Calculated properties

Calculations on Rh_i in amorphous Zn2SiO4 (for q = +1, averaged over cells with only the lowest-energy site of each counted) with r²SCAN (remark: this method missed its lab check; a learned potential made the glass) yield a shortest interatomic distance from Rh of 2.05 Å.
With HISS, we obtain for a Ge dangling bond back-bonded to three Ge atoms near the GeO2/Ge(001) interface (1.5 Å into the Ge from interface 2, total charge 0, reaction: Ge• + HF → Ge-F + H) (remark: one path at one site in one model; the released atom ends up bonded, not free; not checked against measurements) an E_a,fwd of 1.80 eV, a reverse reaction barrier of 0.62 eV and an energy difference between final and initial states, E_f − E_i of 1.17 eV.
Calculations on one impact of a neutral 50 eV Ar atom on bare Si(100), with buckled dimers (p(2×2)) (incident at 75° from the normal, on a line that passes 0.90 Å from Si at the top and 1.96 Å from Si 0.7 Å below the top, slab at 0 K) with r2SCAN+rVV10 on r2SCAN geometries (remark: not checked against measurements; one trajectory, not a mean; too near zero to tell its sign) yield an energy of the relaxed post-impact slab and all outgoing species at rest, relative to the initial slab plus the isolated projectile of 0.18 eV.
Calculations on substitutional Hf on the Al site in ordered Ga0.75Al0.25P (P-43m, no. 215) (alloy with an ordered atomic arrangement) with DD-RSH-CAM (remark: this method missed its lab check on levels) yield a zero-phonon line for hole capture in charge state 0 of 1.77 eV, a lattice relaxation energy for hole capture by the 0 charge state of 0.09 eV, a peak emission energy E_em for hole capture at charge 0 (if radiative) of 1.68 eV and a spectral width of the emission at T = 300 K (h⁺ capture, initial q = 0) of 0.16 eV.
Calculations on an ordered monolayer of the carboxylic acid C7H6O2 (R-COOH → RCOO* + H*, R = phenyl, H* on a surface anion) on uncoated hexagonal La2O3 (0001) (molecules packed at 4.99 per nm², 2 to a cell) with rev-vdW-DF2 (remark: this kind of calculation missed its lab check; such tilts were far too large; includes a rearrangement of the surface) yield an avg. tail tilt vs. surface normal of 25 deg.
Calculations on La on Hf's site next to Ta on Hf's site in HfZrO4 (Pc) (polar orthorhombic phase, Hf and Zr in alternate (001) planes, charge -1, spin 1/2, about C1 symmetry, nucleus: Ta with 7 O at 1.97 to 2.32 Å, part of the defect and with the most spin) with r2SCAN on HSE06 geometries (remark: transition-metal guests' couplings missed their lab check; the orbital term is left out, and may be large; the isotropic part lacks core polarization; in a test radical the isotropic part was over 25% off the all-electron value) yield a dipolar hyperfine coupling constant of ¹⁸¹Ta (T in A∥ = a_iso + 2T) of -59.7 MHz.
With HISS, we obtain for a regular Hf atom (as a self-trapping site) near the interface of HfO2/nitrided SiO2 on Si(001) (0.5 Å into the a-SiO2 layer from interface 3, its second interface with HfO2, bonded to 2 N and 3 O) (remark: one site in one model; shallow levels aren't counted) a thermodynamically stable charge state across the entire band gap of Si of 0.00 e.
Calculations on the La–O complex (La_Al–O_i) in corundum (Al2O3) (charge +2, spin 1, about C1 symmetry, nucleus: Al with 5 O at 1.78 to 2.02 Å, 2.26 Å from the atom with the most spin) with HSE06 (remark: the isotropic part lacks core polarization) yield a ²⁷Al isotropic hyperfine coupling constant of -10.2 MHz and a ²⁷Al dipolar hyperfine coupling b (A_∥ = a_iso + 2b) of 0.28 MHz.
With B2GP-PLYP-D3(BJ)//ωB97X-D3(BJ), we obtain for the gas-phase dissociative ionization e⁻ + MgCpCl → MgCl⁺ + Cp + 2 e⁻ (remark: not checked against measurements) a reaction threshold energy from thermochemistry at 0 K of 11.35 eV.
With RPBE, we obtain for CdS (F-43m) (in shear on (111) along [11-2], other stresses relaxed) a τ_true(γ = 42%) of 2.72 GPa, a τ_true(γ = 45.5%) of 2.85 GPa, a τ_true(γ = 49%) of 2.92 GPa, a τ_true(γ = 52.5%) of 2.88 GPa and a τ_true(γ = 56%) of 2.48 GPa.
With LAK on r2SCAN geometries, we obtain for the O atom (of those within 4 Å) whose 1s level changes most at interstitial H (charge -1) in amorphous Ga-Zn oxide (Ga:Zn = 1:2) (remark: such values missed their lab check; a learned potential made the glass; some sites include a lasting rearrangement of the glass; most sites probably have a lower form) a mean magnitude of the ¹⁷O quadrupolar coupling constant C_Q over 29 sites of 3.85 MHz, a ¹⁷O NMR quadrupolar coupling magnitude abs(C_Q), lowest of 29 sites of 1.23 MHz, a maximum magnitude of the ¹⁷O quadrupolar coupling constant C_Q over 29 sites of 6.06 MHz, a 1σ variation over 29 sites in the unsigned ¹⁷O NMR quadrupolar coupling C_Q of 1.45 MHz, an unsigned ¹⁷O QCC (C_Q), avg. of the 6 O(2 Ga, 1 Zn) sites of 5.00 MHz and an unsigned ¹⁷O QCC (C_Q), avg. of the 8 O(1 Ga, 2 Zn) sites of 5.03 MHz.
With HSE06 on r2SCAN+rVV10 geometries, we obtain for P42/nmc tetragonal HfO2 containing 3.12% strontium and 3.12% molybdenum on the metal sites (0 GPa, Hf30SrMoO64 quasirandom supercell, single configuration) (remark: not checked against measurements; the tetragonal cell is distorted, and is tetragonal only on average) a computed VBM–CBM gap (counting any defect levels) of 3.6 eV.
Calculations on the etch step *GaBr + HBr(g) → *GaBr-Br + H (on 1 P), where Br is shared with Ga (HBr splitting its H-Br bond; once the site has reacted with 1 HBr) on bare (110) facet of GaP (1.25 nm^2 surface supercell) with RPBE//r2SCAN+rVV10 (remark: not checked against measurements) yield a reactant adsorption energy before reaction (negative means binding) of -0.19 eV.
With HSE06 ΔSCF on r2SCAN+rVV10 geometries, we obtain for a surface Zn atom (bonded to 5 O; 1.1 Å below the adsorbate-free surface's top heavy atom; one of 2 alike) beside intact adsorbed SiMe3(NMe2) on hydroxylated wurtzite ZnO(0001) (5.6 bridging OH/nm²) (adsorbed at a surface density of 0.92 × 10¹⁴ per cm²) (remark: its lab check passed, but had no case like this; the slab has an unscreened polarization field; the slab's own field lowers the top's lines by roughly 0.2 eV against the substrate's; a bond of the surface opens) a Zn 2p3/2 BE shift from the substrate signal of 0.22 eV.
Calculations on one F atom replacing one O atom in amorphous In-Ga oxide (In:Ga atomic ratio 3:1) (threefold O site in the pristine host, with Ga at 1.82 Å and In at 2.23 and 2.24 Å) with r²SCAN (remark: a learned potential made the glass; not checked against measurements; one site in one model) yield a Fermi level, counted upwards from the conduction band minimum, at which the ion takes two electrons and parts into a neutral O vacancy and a distant ion (charge +1) of 1.07 eV.
Calculations on dissolved Ta in ZrB2 (P6/mmm) (rich limits set by the pure elements or spontaneous vacancies, ignoring other compounds) with PBEsol on r2SCAN geometries (remark: not checked against measurements; may not be converged with the cell's size; this route is in doubt) yield an activation energy for interstitial diffusion at equilibrium under Zr-rich conditions, referenced to the most stable site of 14.02 eV and an activation energy for interstitial diffusion at equilibrium under B-rich conditions, referenced to the most stable site of 17.27 eV.